Computed values

transition-state theory on HSE06-D3(BJ)//r2SCAN+rVV10 gives the reaction [C4H9O3P]H* + MoCl5 → [C4H9O3P]MoCl4* + HCl at a full inhibitor layer of butylphosphonic acid (bound by BuPO3H2 + OH* → PC4H10O3* + H2O; 0.7 per nm²) on methylated amorphous SiO$_2$ as a model for SiOCH, with 2.8 Si–CH$_3$ nm⁻² and 1.4 OH nm⁻² (at a gas pressure of 10 Pa, in a 1.45 nm² simulation cell) (remark: not checked against measurements; one patch of a glass that a learned potential made; the slab may have a lower form; with estimated vibrations) an Arrhenius activation energy E$_a$ with the adsorbed state as initial state, T = 400 °C of 0.86 eV, a base-10 logarithm of the unimolecular rate constant from the adsorbed state in s⁻¹ at 400 °C of 6.7 and a log10 of the reaction probability per impingement at T = 400 °C of -0.7.
transition-state theory on rev-vdW-DF2//r2SCAN+rVV10 predicts that the reaction Ru(tmm)(CO)3 → Ru(tmm)(CO)2* + CO (Ru(tmm)(CO)3 = tricarbonyl(trimethylenemethane)ruthenium) on a-Al$_2$O$_3$ with 7.2 F/nm² (at a gas pressure of 10 Pa, in a 1.11 nm² simulation cell) (remark: this method missed its lab check on sticking probabilities; one patch of a glass that a learned potential made; the slab has a lower form) has an Arrhenius activation energy E$_a$ with the adsorbed state as initial state, T = 250 °C of 1.64 eV, a base-10 logarithm of the unimolecular rate constant from the adsorbed state in s⁻¹ at 250 °C of -2.8, a common logarithm of the rate coefficient for the reverse process (per second) at 250 °C of 10.8 and a log10 of the reaction probability per impingement at T = 250 °C of -12.4.
transition-state theory on optB88-vdW//r2SCAN+rVV10 gives the reaction C3H9OSi* + H2O → C3H10OSi + OH* at a full inhibitor layer of methoxytrimethylsilane (bound by SiMe3(OMe) + H* → SiC3H9* + CH4O; 2.5 per nm²) on amorphous HfO$_2$ surface with an OH density of 6.7 nm⁻² (at a gas pressure of 10 Pa, in a 1.19 nm² simulation cell) (remark: r2SCAN+rVV10 missed its lab check on layers' densities and losses; one patch of a glass that a learned potential made) an Arrhenius activation energy E$_a$ with the adsorbed state as initial state, T = 250 °C of 0.96 eV, a base-10 logarithm of the unimolecular rate constant from the adsorbed state in s⁻¹ at 250 °C of 3.1, a common logarithm of the rate coefficient for the reverse process (per second) at 250 °C of 9.4, an Arrhenius activation energy of the gaseous product's desorption step, 250 °C of 0.64 eV, a log10 of the desorption rate constant of the gaseous product in s⁻¹ at 250 °C of 11.0 and a log10 of the reaction probability per impingement at T = 250 °C of -5.3.
transition-state theory on HSE06-D3(BJ)//r2SCAN+rVV10 gives the reaction N-H* + MoCl5 → N-MoCl4* + HCl at a full inhibitor layer of benzenethiol (bound by PhSH + NH2* → C6H5S* + NH3; 3.4 per nm²), less one molecule per cell, on amorphous Si3N4 with 4.3 NH2 and 4.3 NH per nm² (1.16 nm² cell, gas at 10 Pa) (remark: not checked against measurements; from a constrained structure, not a true saddle; its edge-sharing tetrahedra may be unusually reactive; one patch of a glass that a learned potential made; the slab has a lower form; with estimated vibrations) an Arrhenius activation energy E$_a$ with the adsorbed state as initial state, T = 400 °C of 0.42 eV, a base-10 logarithm of the unimolecular rate constant from the adsorbed state in s⁻¹ at 400 °C of 10.0 and a log10 of the reaction probability per impingement at T = 400 °C of 0.0.
transition-state theory on rev-vdW-DF2//r2SCAN+rVV10 predicts that the reaction Hthd → C11H19O2* + H* (by C-H scission; Hthd = 2,2,6,6-tetramethyl-3,5-heptanedione (enol)) on pristine Ru(0001) (at a gas pressure of 10 Pa, in a 1.57 nm² simulation cell) (remark: this method missed its lab check on sticking probabilities) has an Arrhenius activation energy E$_a$ with the adsorbed state as initial state, T = 250 °C of 0.34 eV, a base-10 logarithm of the unimolecular rate constant from the adsorbed state in s⁻¹ at 250 °C of 9.8, a common logarithm of the rate coefficient for the reverse process (per second) at 250 °C of 7.5 and a log10 of the reaction probability per impingement at T = 250 °C of 0.0.
transition-state theory on optB88-vdW//r2SCAN+rVV10 predicts that the reaction HfCl4 → HfCl3* + Cl* at a full inhibitor layer of (dimethylamino)trimethylsilane (bound by SiMe3(NMe2) → SiC5H14N* + ½ H2; 2.0 per nm²) on pristine Mo(110) (at a gas pressure of 10 Pa, in a 1.54 nm² simulation cell) (remark: not checked against measurements; from a constrained structure, not a true saddle; other bonds change too; the inhibitors move aside, over an unknown barrier; the rate leaves out the wait in a deeper state, so may be far too fast; the top may be a constrained point on the way into the layer; with estimated vibrations) has an Arrhenius activation energy E$_a$ with the adsorbed state as initial state, T = 250 °C of 0.31 eV, a base-10 logarithm of the unimolecular rate constant from the adsorbed state in s⁻¹ at 250 °C of 9.1, a common logarithm of the rate coefficient for the reverse process (per second) at 250 °C of 0.3 and a log10 of the reaction probability per impingement at T = 250 °C of -3.6.
transition-state theory on optB88-vdW//r2SCAN+rVV10 predicts that the reaction HfCp(NMe2)3 → C11H22HfN3* + H* (by C-H scission; HfCp(NMe2)3 = (cyclopentadienyl)tris(dimethylamido)hafnium) at a full inhibitor layer of methanesulfonic acid (bound by MeSO3H → CH3SO3* + ½ H2; 6.1 per nm²) on pristine W(110) (at a gas pressure of 10 Pa, in a 1.48 nm² simulation cell) (remark: not checked against measurements; an inhibitor lifts off the surface, over an unknown barrier; an unconfirmed saddle; includes a rearrangement of the surface; the inhibitors move aside, over an unknown barrier; with estimated vibrations) has an Arrhenius activation energy E$_a$ with the adsorbed state as initial state, T = 250 °C of 1.13 eV, a base-10 logarithm of the unimolecular rate constant from the adsorbed state in s⁻¹ at 250 °C of -2.7 and a log10 of the reaction probability per impingement at T = 250 °C of -13.1.
transition-state theory on r2SCAN+rVV10 predicts that the reaction Mo(PhEt)2 → C16H19Mo* + H* (by C-H scission, on the surface's metal atoms; Mo(PhEt)2 = bis(ethylbenzene)molybdenum) at a full inhibitor layer of trimethoxy(propyl)silane (bound by Si(nPr)(OMe)3 → SiC5H13O2* + CH3O*; 1.7 per nm²), less one molecule per cell, on bare TiN(100) (1.78 nm² cell, gas at 10 Pa) (remark: not checked against measurements; an unconfirmed saddle; its electronic state is in doubt; with estimated vibrations) has an Arrhenius activation energy E$_a$ with the adsorbed state as initial state, T = 250 °C of 1.06 eV, a log10 of the first-order pre-exponential factor for reaction of the adsorbed species in s⁻¹ at 250 °C of 12.8, a base-10 logarithm of the unimolecular rate constant from the adsorbed state in s⁻¹ at 250 °C of 2.6, a common logarithm of the rate coefficient for the reverse process (per second) at 250 °C of -2.5 and a log10 of the reaction probability per impingement at T = 250 °C of -7.4.
transition-state theory on optB88-vdW//r2SCAN+rVV10 predicts that the reaction O-H* + Ru(PhEt)(Et-chd) → O-Ru(PhEt)(Et-chd·H)* (Ru(PhEt)(Et-chd) = (1-ethyl-1,4-cyclohexadiene)(ethylbenzene)ruthenium) on amorphous TiO2 with 4.1 OH per nm² (1.46 nm² cell, gas at 10 Pa) (remark: r2SCAN+rVV10 missed its lab check on sticking probabilities; a higher saddle may lie on the way; a lower path may exist; crowded by its periodic images; one patch of a glass that a learned potential made; the saddle covers only part of the step) has an Arrhenius activation energy E$_a$ with the adsorbed state as initial state, T = 250 °C of 0.69 eV, a base-10 logarithm of the unimolecular rate constant from the adsorbed state in s⁻¹ at 250 °C of 5.2 and a log10(forward TOF / s⁻¹) at 250 °C, without the back reaction of 4.1.
transition-state theory on r2SCAN+rVV10 predicts that the reaction HfCp2Me2 → C12H15Hf* + H* (by C-H scission; HfCp2Me2 = bis(cyclopentadienyl)dimethylhafnium) on bare C54-phase TiSi$_2$(001) (at a gas pressure of 10 Pa, in a 1.57 nm² simulation cell) (remark: this method missed its lab check on sticking probabilities; a lower, reacted state exists; the slab has a lower form) has an Arrhenius activation energy E$_a$ with the adsorbed state as initial state, T = 250 °C of 0.46 eV, a log10 of the first-order pre-exponential factor for reaction of the adsorbed species in s⁻¹ at 250 °C of 12.0, a base-10 logarithm of the unimolecular rate constant from the adsorbed state in s⁻¹ at 250 °C of 7.6 and a log10 of the reaction probability per impingement at T = 250 °C of 0.0.